Crystal, System, Method, Remark, Result
diamond cubic elemental silicon, "substitutional tin next to an interstitial carbon atom, charge 0, Cs symmetry, local vibrational mode: the highest of 3", RPBE at r²SCAN's lattice, -, harmonic frequency calculated in the 64-atom host supercell with one k-point 1048 cm⁻¹
α-cristobalite SiO2(101) surface with 4.9 single silanol groups per nm², "gain peak (mostly the C-H stretch of CH bonded to two C and Hf) in the infrared difference spectrum (after less before, reacting groups only, field normal to the surface, 20 cm-1 line width) of the step O-H* + Hf(MeCp)2Me(OMe) → O-Hf(MeCp)2(OMe)* + CH4, supercell cross-section 1.6 nm²", r²SCAN+rVV10, such values missed their lab check in r2SCAN+rVV10; the product may have lower forms, harmonic vibrational frequency 3235 cm⁻¹